{"formula": "HfVO4", "sg": "I41md", "xc": "r²SCAN+U", "basal-plane hole effective mass [m0]": 2.7, "hole effective mass along c [m0]": 1.3}
{"formula": "PdGeTe4", "sg": "P2/m", "xc": "HSE06 hybrid DFT", "theoretical fundamental gap including spin–orbit effects [eV]": 0.00}
{"formula": "Al2GaLa6", "sg": "Immm, No. 71", "xc": "r2SCAN meta-GGA", "hyperbolic window width [eV]": 0.00, "average interband ε₂ between 800 and 2500 nm": 44}
{"formula": "V2NiO6", "sg": "C2/m, No. 12", "xc": "r²SCAN+U", "mean atoms-in-molecules (AIM) basin volume for Ni [Å³]": 9.2, "mean atoms-in-molecules (AIM) basin volume for V [Å³]": 6.7, "mean atoms-in-molecules (AIM) basin volume for O [Å³]": 12.8}
{"formula": "Co3PdPt12", "sg": "P4/mmm", "xc": "r2SCAN meta-GGA", "nearest-neighbour Co–Pt distance [Å]": 2.71, "Pt–Pt nearest-neighbor distance [Å]": 2.72, "nearest-neighbour Pd–Pt distance [Å]": 2.74}
{"formula": "ordered MgIn1.75Ga0.25", "sg": "P-1, No. 2", "xc": "r2SCAN meta-GGA", "reflectance at 450 nm [%]": 89, "reflectance at 550 nm [%]": 88, "reflectance at 633 nm [%]": 88, "reflectance at 650 nm [%]": 88}
{"formula": "Hf3MoZn2", "sg": "Cmmm", "xc": "r2SCAN meta-GGA", "free-carrier plasma frequency [eV]": 2.73, "vF,rms [×10⁵ m/s]": 2.59, "ρ0 × λ [×10⁻¹⁶ Ω m²]": 18.5, "smallest intraband plasma frequency [eV]": 2.24, "maximum plasma frequency [eV]": 3.07, "resistivity–mean free path product along the best axis [×10⁻¹⁶ Ω m²]": 14.8}
{"formula": "AlNi6Mg5", "sg": "Immm, No. 71", "xc": "r2SCAN meta-GGA", "volume per atom [Å³/atom]": 13.4}